First-principles data

| crystal | symmetry | case | functional | remark | result | measured |
|---|---|---|---|---|---|---|
| Zn4RhFeO7 | P6_3/mmc | - | r2SCAN | - | largest spin moment on one atom 4.100 μB | - |
| W2CoGa | Fm-3m | - | PBE | - | density 14.40 g/cm³; mean distance to the nearest neighbour 2.649 Å; lattice constant a 6.117 Å; mean distance from the W site to its 8 nearest neighbours 2.649 Å | - |
| Pd2GeSi | P21 | -1.6% biaxial strain in the (001) plane | PET-OMAD-S (machine-learned potential) | doubtful: it relaxed to a cell whose proportions differ from the given one's by over 8% | volume 14.7 Å³/atom | - |
| beta-quartz GeO2 | P6222 | - | PBEsol | - | calculated smallest direct gap 2.809 eV | GeO2 (rutile, P42/mnm): band gap = 4.68 eV |
| Co8GeP5 | Cmcm | - | PBE | - | largest spin moment on one atom 0.040 μB | - |
| ScTaO4 | Pnc2 | - | LDA | - | calculated smallest direct gap 3.507 eV | - |
| MgZnGaAl3O8 | R3m | +0.8% biaxial strain in the (0001) plane | PET-OMat-S (machine-learned potential) | - | energy relative to the unstrained cell 1.522 meV/atom; mean in-plane stress, positive in tension 3.001 GPa | - |
| SrCoZn2Al2 | Pmma | - | PBE | - | lattice constant a 7.922 Å; lattice constant b 3.990 Å; lattice constant c 7.265 Å | - |